At the PBEsol+SOC level, ZnCuMo2O8 (No. 2) (at a pressure of 16 GPa) shows a net magnetic moment μ of 0.08 μ_B/atom. At the HSE level, Sr6TeS4Se (No. 12) (at a pressure of 0.5 GPa) shows a calculated minimum direct band gap of 3.316 eV and a hole effective mass mh* harmonically averaged over directions of 0.510 m_e. At the rVV10 level, Pb4Hg2Se5Te (No. 164) shows a cell volume per atom of 29.5 Å³/atom. According to r²SCAN, In2B3N3P2 (No. 119) has a formation energy from the elements of -0.04 eV/atom.